DFT results

## TiPdPb [F-43m]
PET-OMat-S+D3(BJ) (machine-learned potential) results
remark: without LO-TO splitting
highest-frequency Γ mode without LO–TO splitting: 214 cm^-1

## Na4AuH3 [Fmmm, orthorhombic]
SevenNet-0 (machine-learned potential) results
remark: without LO-TO splitting
highest-frequency Γ mode without LO–TO splitting: 651 cm^-1